| crystal | space group | system | functional | remark | result |
|---|---|---|---|---|---|
| Si (silicon) | Fd-3m | Si vacancy at the undissociated screw dislocation, Burgers vector 1/2⟨110⟩, line along ⟨110⟩, core structure: glide set, reconstructed with a double period, one defect per 15.4 Å of line | r²SCAN | this method missed its lab check; the clean core has a lower form | binding energy to the dislocation (positive if they attract, charge 0) 2.45 eV |
| gas-phase reaction Ru(EtCp)(dmpd) + HF → Ru(dmpd)F + EtCpH | - | dmpd: 2,4-dimethylpentadienyl | r2SCAN-D4//PBE0-D3(BJ) | not checked against measurements; the saddle lies below the separated products; the barrier from the reactants' complex may be much higher | activation enthalpy at 298 K (one step, from separated reactants) 98.7 kJ/mol |
| CCHCH2CHCHCHCHCH ring adsorbed on Cu(111) | - | - | rev-vdW-DF2 | this method missed its lab check | formation energy (against CH4(g) and H2(g)) 9.71 eV |
| MoSi2(001)/Pca2_1-Hf0.5Zr0.5O2(001)/MoSi2(001) junction in short circuit with Si termination of both electrodes | - | 8 cation planes thick, ordered alloy, tetragonal MoSi2 strained to fit the film, abrupt single-domain model, polarization counted from cubic fluorite | RPBE on r2SCAN+rVV10 geometries | the same calculation in r2SCAN+rVV10 missed its lab check; includes any change in the interface's bonding | change in the electron barrier on polarization switching (pointing away from the electrode minus toward it) -0.66 eV |
| freestanding (-101)-oriented monoclinic ZrO2 (P21/c) thin film with a thickness of 8 cation layers | - | NH3 adsorbed on both faces, 3 per 35 Å² on each | r2SCAN+rVV10 | not checked against measurements; the lowest empty level may be a vacuum state; some molecules are loosely bound and turn easily; sensitive to the arrangement of H; the k-mesh can miss a band edge | electron affinity (face with the higher vacuum level) 1.06 eV; electron affinity (face with the lower vacuum level) 0.58 eV; calculated band gap (counting any surface states) 3.66 eV |
| gaseous OsO3⁺ | - | doublet, cation of: osmium trioxide | ωB97X-D3(BJ) | - | Os-O distance (center to ligand) 1.662 Å; O-Os-O angle 114 degrees |
| RuAl (ruthenium aluminide) | Pm-3m | copper substitutional on ruthenium | r²SCAN | not checked against measurements | formation energy relative to that of Cu's most stable site (extreme Ru-rich limit, where a native defect costs no energy) 0.00 eV; formation energy relative to that of Cu's most stable site (extreme Al-rich limit, where a native defect costs no energy) 0.00 eV; formation energy relative to that of Cu's most stable site (chemical potentials midway between their two extremes) 0.00 eV |
| gaseous BCl(NEt2) | - | name: chloro(diethylamido)boron | ωB97X-D3(BJ) | - | B-Cl distance 1.760 Å; B-N distance 1.378 Å; Cl-B-N angle 125 degrees |
| Ru at the Σ3 (111)[1-10] symmetric tilt grain boundary in fcc Rh | - | one solute atom per 0.75 nm² | PBEsol | the same calculation in r2SCAN missed its lab check | segregation energy from a substitutional site in bulk Rh (negative if bound) (most stable site) -0.02 eV |
| amorphous SiO2 with 4.1 Si-CH3 per nm² | - | recoil ejection of H from the surface, PKA: outermost H with 1 H–C bond to the surface, E_PKA = 5.086 eV, direction: outward normal, cell: 1.45 nm², temperature: 0 K, one trajectory | r2SCAN molecular dynamics | a learned potential made the glass | magnetic moment within the H's atomic spheres (at 1.83 fs) 0.00 μB; magnetic moment within the H's atomic spheres (at 4.27 fs) 0.00 μB; magnetic moment within the H's atomic spheres (at 8.17 fs) 0.32 μB; magnetic moment within the H's atomic spheres (at 16.93 fs) 0.37 μB; magnetic moment within the H's atomic spheres (at 31.77 fs) 0.38 μB |
| Mo(CH3)Cl adsorbed on Mo(110) | - | - | rev-vdW-DF2 | - | Mo-Cl bond length within the adsorbate 2.41 Å |
| a-InGaZnO4 (cooling rate 270 K/ps) | - | O atom (neighbours Zn at 1.99 Å (which has 3 O), Ga at 1.99 Å (5 O), Ga at 2.05 Å (5 O), In at 2.20 Å (6 O); 2.74 Å from the defect) at an O vacancy (charge 0; the missing O was bonded to 1 Ga and 2 Zn; nearest metals Ga at 1.5 Å, Zn at 1.7 Å, Zn at 1.9 Å, Ga at 2.7 Å and Ga at 2.7 Å) | HSE06 ΔSCF on r2SCAN geometries | not checked against measurements; a learned potential made the glass; includes a lasting rearrangement of the glass | core-level O 1s binding-energy shift (relative to its element's mean in the defect-free film) 0.46 eV |
| reaction 20/3 Al3Sc(s) + Sc(acac)3(g) → 5 Al4C3(s) + 2 Sc2O3(s) + 11/3 ScH2(s) + 41/6 H2(g) | - | acac: acetylacetonate | r2SCAN+rVV10//rev-vdW-DF2 | this method missed its lab check, putting depositions too far uphill | electronic reaction energy -22.09 eV; reaction free energy with each gas at 1 bar (200 °C) -26.09 eV; reaction free energy with each gas at 1 bar (300 °C) -26.38 eV; reaction free energy with each gas at 1 bar (400 °C) -26.70 eV |
| cubic boron nitride | - | cobalt substitutional on boron | HSE06 | - | distance from the Co atom to its nearest neighbour, N (charge +2) 1.71 Å; displacement of the Co atom from the lattice site (charge +2) 0.02 Å; distance from the Co atom to its nearest neighbour, N (charge +1) 1.74 Å; displacement of the Co atom from the lattice site (charge +1) 0.06 Å; distance from the Co atom to its nearest neighbour, N (charge 0) 1.76 Å; displacement of the Co atom from the lattice site (charge 0) 0.02 Å |
| (21-31) twin boundary in hcp ruthenium containing molybdenum impurities | - | number of solute atoms per unit GB area = 1.07 nm⁻² | PBEsol | the same calculation in r2SCAN missed its lab check | segregation energy from its most stable site in bulk Ru (negative if bound) (most stable site) -0.33 eV |
| vacuum-separated HfO2 (111) slab containing 5 cation planes and constructed from the non-centrosymmetric orthorhombic structure (space group Pca2_1) | - | bulk P along [001], HF surface density of 4 per 45 Å² on each of the two faces | r2SCAN+rVV10 | not checked against measurements | mean bond length of O bound to 3 cations (at the polarization's positive face) 2.10 Å; mean Bader charge of O bound to 3 cations (at the polarization's positive face) -1.30 e; mean bond length of O bound to 4 cations (at the polarization's positive face) 2.19 Å; mean Bader charge of O bound to 4 cations (at the polarization's positive face) -1.34 e; mean bond length of OH bound to 2 cations (at the polarization's positive face) 2.16 Å; mean Bader charge of OH bound to 2 cations (at the polarization's positive face) -0.66 e |